First-principles data

crystal & case & method & remark & Ir 4f7/2 binding energy (referenced to the Fermi level, calibrated to one measured line) [eV] & Ir 4f7/2 CLS relative to the substrate component [eV] & Ir 4f7/2 CLS in the initial-state approximation, relative to the substrate peak [eV] & Ir 4f7/2 XPS shift due to final-state effects, measured from the substrate's own peak [eV] \\
\hline
bare Ir(111) & surface Ir atom (bonded to 9 Ir, and to N of the adsorbate; 0.2 Å above the adsorbate-free surface's top heavy atom; one of 2 alike) beside intact adsorbed Hf(NEtMe)4, coverage 0.63 per nm² & r²SCAN ΔSCF on r²SCAN+rVV10 geometries & its lab check passed, but had no case like this & 60.65 & -0.15 & -0.27 & 0.12 \\